## BiLuTe3 (R3m, No. 160)
hybrid DFT (HSE06) results
calculated Eg: 1.46 eV